Calculated properties

LDA gives ordered Rb0.5Na0.25K0.25H (Cmmm) (remark: doubtful) an electron effective mass m* of 0.47 m0.
r2SCAN predicts that LuO4Sb (C2/m) has an electron effective mass m* of 0.51 m0.
r2SCAN gives Be2PbSeSnTe3 (Pm) an electron effective mass m* of 0.27 m0.
PBEsol gives O4Tl2W (I-42m) an electron effective mass m* of 0.61 m0.
PBEsol gives Ba2NaO5Ta (Immm) an electron effective mass m* of 0.49 m0.
mBJ predicts that Mg8Sn3Ge (Pm-3m) has an electron effective mass m* of 0.21 m0. When Mg2Sn0.75Ge0.25 (alloy, Fm-3m) is measured, the electron mass is 3.5 m_e (polycrystal, 298 K, density-of-states, Sb-doped n-type, Seebeck and Hall).
BEEF-vdW gives Bi2O6PdSr (R3) an electron effective mass m* of 1.40 m0.
mBEEF gives Bi2PbS4 (R-3m) an electron effective mass m* of 0.26 m0.
PBEsol predicts that Mg3ZnSn2O8 (R-3m) has an electron effective mass m* of 0.24 m0.
PBEsol+U gives ordered Mg0.5Cd0.25Zn0.25Te (P-42m) an electron effective mass m* of 0.12 m0.
vdW-DF2 gives AlP2Y (P3m1) an electron effective mass m* of 0.18 m0.
HSE06 predicts that ordered AlP0.6As0.4 (Cm) (remark: doubtful) has an electron effective mass m* of 0.31 m0.
r2SCAN+D4 predicts that BeMgSe2 (P-4m2) has an electron effective mass m* of 0.45 m0.
r2SCAN gives K2ZrBr5I (I4mm) (remark: doubtful) an electron effective mass m* of 1.58 m0.
optPBE-vdW predicts that HfO4V2 (Imma) has an electron effective mass m* of 1.15 m0.
PBEsol predicts that Al4As2PSb (I-4) (remark: doubtful) has an electron effective mass m* of 0.28 m0.